At the HSE06 on r2SCAN geometries level, an O atom (bonded to 1 In and 2 Ga at 1.86 to 2.28 Å) in amorphous InGaZnO4 of low density (4.75 g/cm³) (defect-free, quenched sample 2) (remark: such values missed their lab check; a learned potential made the glass) shows a ¹⁷O quadrupole coupling C_Q (eQV_zz/h) of 6.53 MHz.